Computed values

compound, symmetry, method, result, experiment
Cs₂AuBi, Cmcm, r2SCAN+rVV10, highest pure quadrupole resonance frequency of bismuth-209 67.6 MHz, -
TlSbSe2, P1, r2SCAN with spin-orbit coupling, bandgap computed using r2SCAN with SOC 0.99 eV, "TlSbSe2 (monoclinic, P21): band gap = 0.82 eV (single crystal)"